DFT results

At the r2SCAN+rVV10 level, sulvanite-type Cu₃TaS₄ (No. 215) shows a mass per unit volume of 5.13 g/cm3, an energy above the convex hull of competing phases of -39 meV/atom and an E_coh per atom of 4.83 eV/atom.
According to r²SCAN, alpha-LiAlO2 (R-3m) has a mass per unit volume of 3.43 g/cm3 and an energy above the convex hull of competing phases of -86 meV/atom. In the lab, it shows a density of 3.4 g/cm³ (α, theoretical density).
According to r²SCAN, SrCu₄As₂ (No. 166) has a mass per unit volume of 6.93 g/cm3, an energy above the convex hull of competing phases of 28 meV/atom, an E_coh per atom of 3.71 eV/atom and a density of states at the Fermi level of 0.21 per eV per atom.
According to GGA-PBE, Cr3O5 (C2/c) has a mass per unit volume of 4.93 g/cm3, an energy above the convex hull of competing phases of 7 meV/atom and an E_coh per atom of 5.44 eV/atom.
At the r²SCAN level, La2GeI2 (R-3m) shows a mass per unit volume of 5.13 g/cm3, an energy above the convex hull of competing phases of -25 meV/atom and an E_coh per atom of 4.36 eV/atom.
At the r²SCAN level, Na₅Ru₃O₁₀ (No. 12) shows a mass per unit volume of 4.20 g/cm3, an energy above the convex hull of competing phases of 54 meV/atom and an E_coh per atom of 4.37 eV/atom.
At the vdW-DF3-opt2 level, KLaF₄ (No. 166) shows a mass per unit volume of 3.97 g/cm3 and an energy above the convex hull of competing phases of 45 meV/atom.
According to r²SCAN, EuI₂ (No. 62) has a mass per unit volume of 5.30 g/cm3, an energy above the convex hull of competing phases of -270 meV/atom and an E_coh per atom of 3.43 eV/atom. In experiments on EuI2 (monoclinic, P21/c), the density is 5.5 g/cm³ (298 K).
At the r2SCAN+rVV10 level, AgAuS (No. 70) shows a mass per unit volume of 9.11 g/cm3 and an E_coh per atom of 3.43 eV/atom. Measurements on AgAuS (petrovskaite) find a density of 9.44 g/cm³ (X-ray density).
At the r2SCAN+rVV10 level, TlGeTe₂ (No. 15) shows a mass per unit volume of 7.17 g/cm3, an energy above the convex hull of competing phases of 16 meV/atom, an E_coh per atom of 3.04 eV/atom and a density of states at the Fermi level of 0.26 per eV per atom.
At the r²SCAN level, Er₂Co₃Al₉ (No. 63) shows a mass per unit volume of 5.85 g/cm3, an energy above the convex hull of competing phases of -28 meV/atom and a density of states at the Fermi level of 0.40 per eV per atom.
According to GGA-PBEsol, CsPbPS4 (Pnma) has a mass per unit volume of 4.30 g/cm3.
At the r²SCAN level, Mn2Ni2Cu (I4mm) shows a mass per unit volume of 7.95 g/cm3, an E_coh per atom of 4.11 eV/atom and a density of states at the Fermi level of 0.256 per eV per atom.
At the r2SCANh level, NaPrTc2O6 (Pmn21) shows a mass per unit volume of 6.42 g/cm3.
According to r2SCAN+rVV10, Cs₃Bi (No. 225) has a mass per unit volume of 5.15 g/cm3, an energy above the convex hull of competing phases of -108 meV/atom and an E_coh per atom of 1.76 eV/atom. Experiment gives it a density of 4.92 g/cm³ (β).
At the GGA-PBE level, Mn₂Fe₃Co₄B₂ (No. 65) shows a mass per unit volume of 7.80 g/cm3, an energy above the convex hull of competing phases of 32 meV/atom, an E_coh per atom of 5.20 eV/atom and a density of states at the Fermi level of 0.61 per eV per atom.